With r²SCAN+rVV10, we obtain for zb-GaN:Sc with Sc on 45.8% of cation sites (stress-free, one quasi-random Ga26Sc22N48 cell) (remark: not checked against measurements) an energy difference from the wurtzite phase, E − E_wurtzite of 82.0 meV per formula unit.